Task: estimate the DFT (r2SCAN) result for a Zn atom (neighbours O at 1.90, 1.95 and 2.09 Å; nearest metal Zn at 2.82 Å; 1.38 Å from the defect) at an O vacancy with one H 3.6 Å away (charge 0; as H on metal; the missing O was bonded to 1 Ga and 3 Zn; the metals nearest to the vacant site are Zn at 1.4 Å, Ga at 1.8 Å, Ga at 3.2 Å, Zn at 3.4 Å and Ga at 3.6 Å) in amorphous In-Ga-Zn oxide (In:Ga:Zn = 1:3:2) (remark: a learned potential made the glass; this form is never the stable one in HSE06).
Answer: spin-up minus spin-down s-electron count in the atomic PAW sphere 0.034 electrons, p contribution to the atom's net spin in its projector augmented-wave (PAW) sphere 0.035 electrons and on-site d spin population (PAW sphere) 0.009 electrons

Q: What does LAK on r2SCAN geometries give for an In atom (neighbours O at 2.14, 2.17, 2.24, 2.26 and 2.28 Å; H at 1.83 Å; nearest metal Ga at 3.01 Å; 1.83 Å from the defect) at an O vacancy holding one H (charge 0; as H on metal; the missing O was bonded to 3 In; nearest metals In at 2.0 Å, In at 2.1 Å, In at 2.1 Å, Ga at 3.5 Å and In at 3.8 Å) in amorphous In-Ga-Zn oxide (In:Ga:Zn = 3:1:1) (remark: a learned potential made the glass; it may ionize in a larger cell; this form is never the stable one in HSE06)?
A: The spin-up minus spin-down s-electron count in the atomic PAW sphere is 0.005 electrons, the p contribution to the atom's net spin in its projector augmented-wave (PAW) sphere is 0.007 electrons and the on-site d spin population (PAW sphere) is 0.003 electrons.

Q: What does HSE06 on r2SCAN geometries give for an H atom (neighbours Zn at 1.62 Å (which has 3 O), Zn at 1.73 Å (3 O); nearest O at 2.55 and 2.76 Å) at an O vacancy holding one H (charge 0; as H on metal; the missing O was bonded to 4 Zn; nearest metals Zn at 1.8 Å, Zn at 1.9 Å, Zn at 2.1 Å, Zn at 2.4 Å and Zn at 3.6 Å) in amorphous Ga-Zn oxide (Ga:Zn = 1:5) (remark: a learned potential made the glass; this form is never the stable one in HSE06)?
A: The spin-up minus spin-down s-electron count in the atomic PAW sphere is 0.001 electrons.

Task: estimate the HSE06 on r2SCAN geometries result for an In atom (neighbours O at 2.16, 2.20, 2.21, 2.21, 2.24 and 2.34 Å; nearest metal Ga at 3.05 Å; 6.21 Å from the defect) at an O vacancy holding one H (charge 0; as H on metal; the missing O was bonded to 1 In and 2 Ga; nearest metals In at 2.1 Å, Ga at 2.1 Å, Ga at 2.2 Å, Ga at 3.1 Å and In at 3.4 Å) in amorphous In-Ga oxide (In:Ga = 1:1) (remark: a learned potential made the glass; this form is never the stable one in HSE06).
Answer: spin-up minus spin-down s-electron count in the atomic PAW sphere 0.004 electrons, p contribution to the atom's net spin in its projector augmented-wave (PAW) sphere 0.002 electrons and on-site d spin population (PAW sphere) 0.001 electrons

Q: What does LAK on r2SCAN geometries give for an In atom (neighbours O at 2.09, 2.10, 2.18, 2.26 and 2.27 Å; nearest metal Ga at 3.04 Å; 3.14 Å from the defect) at an O vacancy (charge +1; the missing O was bonded to 3 Ga; nearest metals Ga at 1.6 Å, Ga at 1.8 Å, Ga at 2.1 Å, In at 3.1 Å and Ga at 3.6 Å) in amorphous In-Ga oxide (In:Ga = 1:2) (remark: a learned potential made the glass; it may ionize in a larger cell; this form is never the stable one in HSE06)?
A: The spin-up minus spin-down s-electron count in the atomic PAW sphere is 0.003 electrons, the p contribution to the atom's net spin in its projector augmented-wave (PAW) sphere is 0.001 electrons and the on-site d spin population (PAW sphere) is 0.001 electrons.

Q: What does LAK on r2SCAN geometries give for an O atom (neighbours In at 2.15 Å (which has 5 O), In at 2.20 Å (4 O), In at 2.22 Å (6 O), In at 2.40 Å (6 O); 3.27 Å from the defect) at an O vacancy holding one H (charge 0; as H on metal; the missing O was bonded to 2 In and 1 Ga; nearest metals In at 2.0 Å, Ga at 2.2 Å, Ga at 2.9 Å, In at 3.3 Å and In at 3.6 Å) in amorphous In-Ga oxide (In:Ga = 3:1) (remark: a learned potential made the glass; it may ionize in a larger cell; this form is never the stable one in HSE06)?
A: The spin-up minus spin-down s-electron count in the atomic PAW sphere is 0.011 electrons and the p contribution to the atom's net spin in its projector augmented-wave (PAW) sphere is 0.055 electrons.

Task: estimate the LAK on r2SCAN geometries result for an O atom (neighbours Ga at 1.77 Å (which has 3 O), Ga at 1.93 Å (5 O), Ga at 2.08 Å (5 O); 2.64 Å from the defect) at an O vacancy (charge +1; the missing O was bonded to 2 Ga and 1 Zn; nearest metals Ga at 1.7 Å, Ga at 1.7 Å, Zn at 2.1 Å, Zn at 3.6 Å and Zn at 3.8 Å) in amorphous Ga-Zn oxide (Ga:Zn = 2:1) (remark: a learned potential made the glass; this form is never the stable one in HSE06).
Answer: spin-up minus spin-down s-electron count in the atomic PAW sphere 0.003 electrons and p contribution to the atom's net spin in its projector augmented-wave (PAW) sphere 0.069 electrons

Task: estimate the DFT (r2SCAN) result for an O atom (neighbours Ga at 1.83 Å (which has 3 O), Ga at 1.92 Å (5 O), In at 2.17 Å (5 O); 2.92 Å from the defect) at an O vacancy holding one H (charge 0; as H on metal; the missing O was bonded to 1 Ga and 3 Zn; nearest metals Zn at 1.7 Å, Zn at 1.9 Å, Ga at 2.1 Å, Zn at 2.2 Å and In at 3.4 Å) in amorphous InGaZnO<sub>4</sub> (a-InGaZnO<sub>4</sub>) (remark: a learned potential made the glass; it may ionize in a larger cell; this form is never the stable one in HSE06).
Answer: spin-up minus spin-down s-electron count in the atomic PAW sphere 0.005 electrons and p contribution to the atom's net spin in its projector augmented-wave (PAW) sphere 0.029 electrons

Task: estimate the LAK on r2SCAN geometries result for an O atom (neighbours Ga at 1.95 Å (which has 5 O), In at 2.17 Å (4 O), In at 2.26 Å (5 O), In at 2.34 Å (6 O); 2.74 Å from the defect) at an O vacancy holding one H (charge 0; as H on metal; the missing O was bonded to 2 In and 2 Ga; nearest metals Ga at 2.0 Å, In at 2.1 Å, Ga at 2.2 Å, In at 2.2 Å and Zn at 3.4 Å) in amorphous indium gallium zinc oxide with an atomic ratio of In:Ga:Zn = 2:3:1 (remark: a learned potential made the glass; it may ionize in a larger cell; this form is never the stable one in HSE06).
Answer: spin-up minus spin-down s-electron count in the atomic PAW sphere 0.007 electrons and p contribution to the atom's net spin in its projector augmented-wave (PAW) sphere 0.059 electrons

Q: What does LAK on r2SCAN geometries give for an O atom (neighbours In at 2.09 Å (which has 4 O), In at 2.15 Å (5 O), In at 2.20 Å (4 O); 2.6 Å from the defect) at an O vacancy with one H 2.6 Å away (charge 0; as H on metal; the missing O was bonded to 3 In and 1 Zn; the metals nearest to the vacant site are In at 1.8 Å, Zn at 1.9 Å, In at 2.2 Å, In at 2.7 Å and In at 3.4 Å) in amorphous In-Zn oxide (In:Zn = 2:1) (remark: a learned potential made the glass; the structure isn't a minimum in HSE06; it may ionize in a larger cell; this form is never the stable one in HSE06)?
A: The spin-up minus spin-down s-electron count in the atomic PAW sphere is 0.004 electrons and the p contribution to the atom's net spin in its projector augmented-wave (PAW) sphere is 0.051 electrons.

Q: What does DFT (r2SCAN) give for an O atom (neighbours Ga at 1.84 Å (which has 4 O), Ga at 1.89 Å (4 O), Ga at 1.94 Å (4 O); 2.73 Å from the defect) at an O vacancy (charge +1; the missing O was bonded to 2 Ga and 1 Zn; nearest metals Ga at 1.7 Å, Zn at 1.7 Å, Ga at 2.9 Å, Ga at 3.1 Å and Ga at 3.3 Å) in amorphous indium gallium zinc oxide with an atomic ratio of In:Ga:Zn = 1:4:1 (remark: a learned potential made the glass; this form is never the stable one in HSE06)?
A: The spin-up minus spin-down s-electron count in the atomic PAW sphere is 0.007 electrons and the p contribution to the atom's net spin in its projector augmented-wave (PAW) sphere is 0.040 electrons.

Task: estimate the LAK on r2SCAN geometries result for an In atom (neighbours O at 2.12, 2.18, 2.19, 2.26, 2.31 and 2.46 Å; nearest metal In at 3.40 Å; 4.68 Å from the defect) at an O vacancy with one H 2.6 Å away (charge 0; as H on metal; the missing O was bonded to 3 In; the metals nearest to the vacant site are In at 2.0 Å, In at 2.1 Å, In at 2.3 Å, Zn at 3.3 Å and Zn at 3.3 Å) in amorphous ternary oxide containing indium and zinc in a mole ratio of 5 to 1 (remark: a learned potential made the glass; it may ionize in a larger cell; this form is never the stable one in HSE06).
Answer: spin-up minus spin-down s-electron count in the atomic PAW sphere 0.003 electrons, p contribution to the atom's net spin in its projector augmented-wave (PAW) sphere 0.001 electrons and on-site d spin population (PAW sphere) 0.000 electrons

Q: What does DFT (r2SCAN) give for a Zn atom (neighbours O at 1.88, 1.93 and 2.10 Å; H at 1.80 Å; nearest metal In at 2.75 Å; 1.8 Å from the defect) at an O vacancy holding one H (charge 0; as H on metal; the missing O was bonded to 3 In and 1 Zn; nearest metals Zn at 1.9 Å, In at 2.0 Å, In at 2.3 Å, In at 2.6 Å and Zn at 3.7 Å) in amorphous indium gallium zinc oxide with an atomic ratio of In:Ga:Zn = 1:1:2 (remark: a learned potential made the glass; it may ionize in a larger cell; this form is never the stable one in HSE06)?
A: The spin-up minus spin-down s-electron count in the atomic PAW sphere is 0.008 electrons, the p contribution to the atom's net spin in its projector augmented-wave (PAW) sphere is 0.006 electrons and the on-site d spin population (PAW sphere) is 0.014 electrons.

Task: estimate the HSE06 on r2SCAN geometries result for a Zn atom (neighbours O at 1.92, 1.94 and 1.97 Å; nearest metal Zn at 2.75 Å; 1.89 Å from the defect) at an O vacancy with one H 2.7 Å away (charge 0; as H on metal; the missing O was bonded to 1 In and 3 Zn; the metals nearest to the vacant site are Zn at 1.8 Å, Zn at 1.9 Å, Zn at 1.9 Å, In at 2.6 Å and In at 2.9 Å) in amorphous ternary oxide containing indium and zinc in a mole ratio of 1 to 2 (remark: a learned potential made the glass; it may ionize in a larger cell; this form is never the stable one in HSE06).
Answer: spin-up minus spin-down s-electron count in the atomic PAW sphere 0.030 electrons, p contribution to the atom's net spin in its projector augmented-wave (PAW) sphere 0.043 electrons and on-site d spin population (PAW sphere) 0.014 electrons

Task: estimate the HSE06 on r2SCAN geometries result for an In atom (neighbours O at 2.17, 2.19, 2.22, 2.22, 2.35 and 2.54 Å; H at 2.13 Å; nearest metal Zn at 3.09 Å; 2.12 Å from the defect) at an O vacancy with one H 2.3 Å away (charge 0; as H on metal; the missing O was bonded to 1 In and 3 Zn; the metals nearest to the vacant site are Zn at 1.7 Å, Zn at 1.8 Å, Zn at 1.8 Å, In at 2.3 Å and Ga at 3.6 Å) in amorphous indium gallium zinc oxide with an atomic ratio of In:Ga:Zn = 1:1:4 (remark: a learned potential made the glass; it may ionize in a larger cell; this form is never the stable one in HSE06).
Answer: spin-up minus spin-down s-electron count in the atomic PAW sphere 0.004 electrons, p contribution to the atom's net spin in its projector augmented-wave (PAW) sphere 0.007 electrons and on-site d spin population (PAW sphere) 0.003 electrons

Q: What does LAK on r2SCAN geometries give for a Ga atom (neighbours O at 1.79, 1.85 and 1.96 Å; nearest metal Zn at 2.88 Å; 1.83 Å from the defect) with the most spin in its sphere at an O vacancy with one H 3.8 Å away (charge 0; as H on metal; the missing O was bonded to 2 In and 1 Zn; the metals nearest to the vacant site are Zn at 1.6 Å, Ga at 1.8 Å, Zn at 2.2 Å, Zn at 3.1 Å and In at 3.1 Å) in amorphous indium gallium zinc oxide with an atomic ratio of In:Ga:Zn = 2:1:2 (remark: a learned potential made the glass; this form is never the stable one in HSE06)?
A: The spin-up minus spin-down s-electron count in the atomic PAW sphere is 0.078 electrons, the p contribution to the atom's net spin in its projector augmented-wave (PAW) sphere is 0.089 electrons and the on-site d spin population (PAW sphere) is 0.014 electrons.

Q: What does LAK on r2SCAN geometries give for a Ga atom (neighbours O at 1.85, 1.89 and 1.98 Å; nearest metal Ga at 3.14 Å; 2.42 Å from the defect) with the most spin in its sphere at an O vacancy with one H 3.4 Å away (charge 0; as H on metal; the missing O was bonded to 3 Ga; the metals nearest to the vacant site are Ga at 2.2 Å, Ga at 2.4 Å, Ga at 2.6 Å, Ga at 3.1 Å and Ga at 3.3 Å) in amorphous Ga2O3 (remark: a learned potential made the glass; this form is never the stable one in HSE06)?
A: The spin-up minus spin-down s-electron count in the atomic PAW sphere is 0.229 electrons, the p contribution to the atom's net spin in its projector augmented-wave (PAW) sphere is 0.135 electrons and the on-site d spin population (PAW sphere) is -0.005 electrons.

Q: What does DFT (r2SCAN) give for a Zn atom (neighbours O at 1.95, 1.96 and 2.20 Å; H at 1.56 Å; nearest metal Zn at 2.73 Å; 1.56 Å from the defect) at an O vacancy holding one H (charge 0; as H on metal; the missing O was bonded to 1 Ga and 3 Zn; nearest metals Zn at 1.5 Å, Zn at 1.9 Å, Zn at 2.3 Å, Ga at 2.5 Å and In at 3.6 Å) in amorphous In-Ga-Zn oxide (In:Ga:Zn = 1:3:6) (remark: a learned potential made the glass; it may ionize in a larger cell; this form is never the stable one in HSE06)?
A: The spin-up minus spin-down s-electron count in the atomic PAW sphere is 0.016 electrons, the p contribution to the atom's net spin in its projector augmented-wave (PAW) sphere is 0.012 electrons and the on-site d spin population (PAW sphere) is 0.002 electrons.

Task: estimate the HSE06 on r2SCAN geometries result for a Ga atom (neighbours O at 1.81, 1.82, 1.87 and 1.88 Å; nearest metal Ga at 3.10 Å; 4.89 Å from the defect) at an O vacancy holding one H (charge 0; as H on metal; the missing O was bonded to 2 Ga and 2 Zn; nearest metals Zn at 1.8 Å, Ga at 1.9 Å, Ga at 2.0 Å, Zn at 2.2 Å and Ga at 3.3 Å) in amorphous Ga-Zn oxide (Ga:Zn = 5:1) (remark: a learned potential made the glass; it may ionize in a larger cell; this form is never the stable one in HSE06).
Answer: spin-up minus spin-down s-electron count in the atomic PAW sphere 0.008 electrons, p contribution to the atom's net spin in its projector augmented-wave (PAW) sphere 0.006 electrons and on-site d spin population (PAW sphere) 0.001 electrons

Q: What does HSE06 on r2SCAN geometries give for a Zn atom (neighbours O at 1.88 and 1.94 Å; H at 1.66 Å; nearest metal Zn at 2.87 Å; 1.66 Å from the defect) at an O vacancy with one H 3.0 Å away (charge 0; as H on metal; the missing O was bonded to 2 In and 2 Zn; the metals nearest to the vacant site are In at 1.8 Å, Zn at 2.1 Å, Zn at 2.1 Å, Zn at 2.5 Å and Zn at 3.4 Å) in amorphous indium gallium zinc oxide with an atomic ratio of In:Ga:Zn = 2:1:3 (remark: a learned potential made the glass; the structure isn't a minimum in HSE06; this form is never the stable one in HSE06)?
A: The spin-up minus spin-down s-electron count in the atomic PAW sphere is 0.013 electrons, the p contribution to the atom's net spin in its projector augmented-wave (PAW) sphere is 0.027 electrons and the on-site d spin population (PAW sphere) is 0.007 electrons.

Q: What does LAK on r2SCAN geometries give for a Zn atom (neighbours O at 1.92, 1.95 and 2.04 Å; nearest metal Zn at 2.66 Å; 1.81 Å from the defect) with the most spin in its sphere at an O vacancy holding one H (charge 0; as H on metal; the missing O was bonded to 4 Zn; nearest metals Zn at 1.5 Å, Zn at 1.6 Å, Zn at 1.8 Å, Zn at 2.4 Å and Zn at 3.5 Å) in amorphous ternary oxide containing gallium and zinc in a mole ratio of 1 to 2 (remark: a learned potential made the glass; this form is never the stable one in HSE06)?
A: The spin-up minus spin-down s-electron count in the atomic PAW sphere is 0.087 electrons, the p contribution to the atom's net spin in its projector augmented-wave (PAW) sphere is 0.081 electrons and the on-site d spin population (PAW sphere) is -0.006 electrons.

Q: What does LAK on r2SCAN geometries give for an H atom (neighbours In at 1.80 Å (which has 4 O), In at 2.33 Å (5 O); nearest O at 2.49 and 2.53 Å) at an O vacancy holding one H (charge 0; as H on metal; the missing O was bonded to 1 In and 2 Ga; nearest metals Ga at 1.7 Å, In at 1.9 Å, Ga at 2.3 Å, Ga at 3.3 Å and In at 3.4 Å) in amorphous ternary oxide containing indium and gallium in a mole ratio of 1 to 5 (remark: a learned potential made the glass; this form is never the stable one in HSE06)?
A: The spin-up minus spin-down s-electron count in the atomic PAW sphere is 0.067 electrons.

Q: What does HSE06 on r2SCAN geometries give for an In atom (neighbours O at 2.09, 2.09, 2.11, 2.17 and 2.43 Å; nearest metal Zn at 2.83 Å; 4.85 Å from the defect) at an O vacancy holding one H (charge 0; as H on metal; the missing O was bonded to 4 Zn; nearest metals Zn at 1.9 Å, Zn at 2.1 Å, Zn at 2.1 Å, Zn at 2.7 Å and Zn at 3.3 Å) in amorphous ternary oxide containing indium and zinc in a mole ratio of 1 to 3 (remark: a learned potential made the glass; the structure isn't a minimum in HSE06; it may ionize in a larger cell; this form is never the stable one in HSE06)?
A: The spin-up minus spin-down s-electron count in the atomic PAW sphere is 0.004 electrons, the p contribution to the atom's net spin in its projector augmented-wave (PAW) sphere is 0.001 electrons and the on-site d spin population (PAW sphere) is 0.000 electrons.

Q: What does DFT (r2SCAN) give for an O atom (neighbours Ga at 1.85 Å (which has 3 O), Ga at 1.91 Å (4 O), Ga at 2.04 Å (5 O); 2.05 Å from the defect) at an O vacancy with one H 2.0 Å away (charge 0; as H on metal; the missing O was bonded to 2 Ga and 1 Zn; the metals nearest to the vacant site are Ga at 1.6 Å, Zn at 2.1 Å, Ga at 2.3 Å, Ga at 3.1 Å and Zn at 3.1 Å) in amorphous indium gallium zinc oxide with an atomic ratio of In:Ga:Zn = 1:2:1 (remark: a learned potential made the glass; this form is never the stable one in HSE06)?
A: The spin-up minus spin-down s-electron count in the atomic PAW sphere is 0.004 electrons and the p contribution to the atom's net spin in its projector augmented-wave (PAW) sphere is 0.042 electrons.